First-principles data

| Formula | Space group | Functional | Binding energy of a hydrogen-like donor [meV] | Orbital radius of a hydrogen-like donor [Å] | Static permittivity that screens a point charge |
|---|---|---|---|---|---|
| Fr3As2Cl9 | #62 | r²SCAN+rVV10 | 62.48 | 7.7 | 16.8 |
| Zn2GeSe4 | I-42m | r²SCAN | 36.5 | 20.7 | 9.5 |